First-principles data

HSE06 gives Ta$_3$RuN$_4$ (P$\bar{6}$m2) a density of states within about 0.2 eV of the Fermi energy of 0.310 states/eV per atom.